DFT results

According to r2SCAN+U, VO [P-6m2, no. 187] has a calculated band-gap energy of 2.14 eV. At the r2SCAN+rVV10 level, Tl4TeO5 [P2_1, no. 4] shows a calculated band-gap energy of 1.74 eV. According to r²SCAN, WCoSi [Cmcm, no. 63] has a ΔH_f of -0.35 eV per atom. According to r2SCAN+U, MnScAlO4 [R3m, no. 160] has a magnetization allowing for noncollinear spins of 0.00 T and a resultant moment per magnetic site with spin orientations relaxed of 0.00 Bohr magnetons. At the HSE06 level, Cs2SrCaBi2 [Pccm] shows a calculated min. direct gap of 1.48 eV. As measured, LaVO3 (distorted perovskite) has an ordered moment of 1.3 μB (for V, 4.2 K, neutron diffraction). At the PBE+U level, LaVO3 [R-3m, no. 166] (remark: the magnetic order is undecided) shows a largest local moment of 1.40 Bohr magnetons and a magnetic polarization J of 0.00 T. According to HSEsol, TlBaBiF6 [P-6, no. 174] has a V/N of 16.1 A^3/atom. According to DD-r2SCANH, Si3P2H6 [I213] has a calculated band-gap energy of 6.58 eV. According to PBE, Cs6Te2S [P-3m1] has a net spin moment of 0.00 μB/atom. According to r²SCAN, Sr2CdZrO5 [Ima2, no. 46] has a crystallographic density D_x of 5.41 g/cm^3, an E_hull (compound itself excluded from the hull) of 46 meV per atom and an atomization energy per atom of 5.62 eV per atom. According to r²SCAN, GaTiTe [I4/mmm, no. 139] has a V/N of 19.4 A^3/atom. At the r²SCAN level, YBe3As3 [R-3, no. 148] shows a crystallographic density D_x of 4.51 g/cm^3, an E_hull (compound itself excluded from the hull) of -18 meV per atom and an atomization energy per atom of 4.10 eV per atom.